First-principles data

Within vdW-DF3-opt2, a W-for-Hf substitution (W_Hf) (14-fold site) in trigonal Hf2NiCu3Al2 [P3m1, #156] (1-in-8 replacement) is found to have a DOS within ~0.4 eV of EF of 0.430 states/eV per atom.

TaNbPt3S2Se8 [Cm] was studied in MS0, where its DOS within ~0.4 eV of EF equals 0.312 states/eV per atom.